(101) surface of α-cristobalite SiO₂ with 4.9 Q³ silanols/nm², band of the Si-Cl stretch of Cl bonded to Si (one mode per cell) at the reacting site after the step O-H* + SiMe3Cl → O-SiMe2Cl* + CH4, in-plane cell area of 1.6 nm²; rev-vdW-DF2 (remark: such values missed their lab check in r2SCAN+rVV10; the product may have lower forms; less sure, as it couples to atoms that were held); ν̃_harm 439 1/cm